Calculated properties

With PET-OMat-S (machine-learned potential), we obtain for LaMn2SiN [Cmcm] an incompressibility of 151 GPa.
Calculations on TiNiAl [P63/mmc] with PBEsol yield an incompressibility of 147 GPa.
With PBEsol, we obtain for CaSbO3 [C2/m] (cell parameters taken from SrSbO3) an incompressibility of 107 GPa.
With MACE-MPA-0 (machine-learned potential), we obtain for Ba2CaSeO6 [Fm-3m] an incompressibility of 97 GPa.
With r2SCAN, we obtain for W5Mn3 [I4/mmm] (remark: doubtful) an incompressibility of 225 GPa.
With SevenNet-l3i5 (machine-learned potential), we obtain for Cs2RhF6 [P-3m1] an incompressibility of 16 GPa.
Calculations on Ag2TeBr6 [R-3] with rev-vdW-DF2 yield an incompressibility of 18 GPa.
With MACE-MPA-0 (machine-learned potential), we obtain for Ti3GaN2 [P63/mmc] an incompressibility of 181 GPa.
Calculations on GeAl2S4 [C2/m] with PET-MAD-S 1.6 (machine-learned potential) yield an incompressibility of 66 GPa.
With HSE06, we obtain for SrIn [P63/mmc] an incompressibility of 21 GPa.
Calculations on Fe3Pd3Pt2 [Pmmm] with SevenNet-0 (machine-learned potential) yield an incompressibility of 147 GPa.
Calculations on MgZn2S3 [P-3m1] with PBEsol yield an incompressibility of 92 GPa.